InZrCo<sub>2</sub>(311) surface [Fm-3m, cubic]
functional: r2SCAN
E<sub>surf</sub>: 2.11 J m⁻²

CdBa<sub>2</sub>N<sub>2</sub>(211) surface [I4/mmm, tetragonal]
functional: r2SCAN
E<sub>surf</sub>: 0.46 J m⁻²

Pa<sub>2</sub>PrO<sub>6</sub>(01-11) surface [P-3m1, trigonal]
functional: r2SCAN
E<sub>surf</sub>: 0.89 J m⁻²

InW<sub>9</sub>As<sub>2</sub>(001) surface [P4/mmm, tetragonal]
functional: r2SCAN
E<sub>surf</sub>: 0.26 J m⁻²

Ca<sub>2</sub>PbY<sub>2</sub>O<sub>10</sub>B<sub>2</sub>(010) surface [P2<sub>1</sub>/c, monoclinic]
functional: r2SCAN
E<sub>surf</sub>: 0.89 J m⁻²

Mo<sub>3</sub>Sc(331) surface [Fm-3m, cubic]
functional: r2SCAN
E<sub>surf</sub>: 2.29 J m⁻²

Sn<sub>6</sub>TiGa<sub>16</sub>NiO<sub>40</sub>(001) surface [P1, triclinic], treated as non-magnetic
functional: r2SCAN
remark: may be polar
E<sub>surf</sub>: 1.07 J m⁻²

La2ZrO5 [Pnma], (100) surface
functional: r2SCAN
E<sub>surf</sub>: 1.01 J m⁻²

Sr3YScO6 [R-3c], (11-20) surface
functional: r2SCAN
E<sub>surf</sub>: 0.94 J m⁻²

GaCuBPO<sub>6</sub>(010) surface [Cc, monoclinic]
functional: r2SCAN
E<sub>surf</sub>: 0.54 J m⁻²

Al<sub>3</sub>CuTi<sub>2</sub>(02-21) surface [R-3m, rhombohedral]
functional: r2SCAN
E<sub>surf</sub>: 1.79 J m⁻²

IrPd11Au4Sn13Sb3 [P3m1], (10-10) surface
functional: LDA
E<sub>surf</sub>: 1.05 J m⁻²

Ni9Ir2Zn [P-3m1], (0001) surface
functional: r2SCAN
E<sub>surf</sub>: 1.99 J m⁻²

Cs<sub>3</sub>SbSe<sub>3</sub>(210) surface [P2<sub>1</sub>3, cubic]
functional: r²SCAN+rVV10
E<sub>surf</sub>: 0.28 J m⁻²

WTeSe(10-13) surface [P-6m2, hexagonal]
functional: r²SCAN+rVV10
remark: may be polar
E<sub>surf</sub>: 0.94 J m⁻²

ZnHg<sub>3</sub>Te<sub>4</sub>(102) surface [I-42m, tetragonal]
functional: r²SCAN+rVV10
E<sub>surf</sub>: 0.30 J m⁻²

Be8Ge8BiP15 [P1], (1-14) surface
functional: r2SCAN
remark: may be polar
E<sub>surf</sub>: 1.15 J m⁻²

LuLa<sub>4</sub>ON<sub>4</sub>(101) surface [C2/m, monoclinic]
functional: r²SCAN+rVV10
E<sub>surf</sub>: 1.02 J m⁻²

ScYS<sub>3</sub>(10-17) surface [R3c, rhombohedral]
functional: r2SCAN
E<sub>surf</sub>: 0.82 J m⁻²

NaSr2BiTe [P4/nmm], (001) surface
functional: r²SCAN+rVV10
E<sub>surf</sub>: 0.41 J m⁻²

Bi<sub>2</sub>PbCaTe<sub>5</sub>(01-11) surface [P3m1, trigonal]
functional: r2SCAN
remark: perhaps lowered by a distortion
E<sub>surf</sub>: 0.15 J m⁻²

Hf<sub>7</sub>Mg<sub>8</sub>PbF<sub>48</sub>(110) surface [Fm-3m, cubic]
functional: r2SCAN
E<sub>surf</sub>: 1.11 J m⁻²

Ti<sub>5</sub>N<sub>2</sub>(112) surface [C2/c, monoclinic]
functional: r2SCAN
E<sub>surf</sub>: 2.27 J m⁻²

Pb<sub>2</sub>AgLa(111) surface [P4/mmm, tetragonal]
functional: r2SCAN
E<sub>surf</sub>: 0.65 J m⁻²

Sn3Se [Pmm2], (010) surface
functional: r²SCAN+rVV10
E<sub>surf</sub>: 0.47 J m⁻²

GeO2 [P63/mmc], (0001) surface
functional: r²SCAN+rVV10
remark: perhaps lowered by a distortion
E<sub>surf</sub>: 0.18 J m⁻²

Ru2TaO6 [P42/mnm], (110) surface
functional: r2SCAN
E<sub>surf</sub>: 1.19 J m⁻²

Zr<sub>2</sub>HfO<sub>6</sub>(31-1) surface [P2<sub>1</sub>/c, monoclinic]
functional: r2SCAN
E<sub>surf</sub>: 1.19 J m⁻²

Ag2O [Ibam], (110) surface
functional: r2SCAN
E<sub>surf</sub>: 0.56 J m⁻²

NiLa<sub>2</sub>GeO<sub>6</sub>(10-14) surface [R-3, rhombohedral]
functional: r2SCAN
E<sub>surf</sub>: 1.19 J m⁻²

In9Sn7PTe15 [R-3m], (10-11) surface
functional: r²SCAN+rVV10
E<sub>surf</sub>: 0.45 J m⁻²

TaLa<sub>2</sub>LiO<sub>6</sub>(011) surface [P2<sub>1</sub>/c, monoclinic]
functional: r2SCAN
E<sub>surf</sub>: 0.88 J m⁻²